Within r2SCAN+rVV10, the reaction Hf(MeCp)2Me(OMe) → Hf(MeCp)2(OMe)* + Me* (Hf(MeCp)2Me(OMe) = methoxo(methyl)bis(methylcyclopentadienyl)hafnium) at a full inhibitor layer of (dimethylamino)trimethylsilane (bound by SiMe3(NMe2) → SiC5H14N* + ½ H2; 2.0 per nm²) on bare (110) face of tungsten (1.48 nm² supercell) (remark: an unconfirmed saddle; the inhibitors move aside, over an unknown barrier) is found to have an atoms-in-molecules (AIM) charge of the reacting W atom at the transition state of 0.09 e, an atoms-in-molecules (AIM) charge of the reacting Hf atom at the transition state of 2.17 e and an atoms-in-molecules (AIM) charge of the reacting C atom at the transition state of -0.48 e.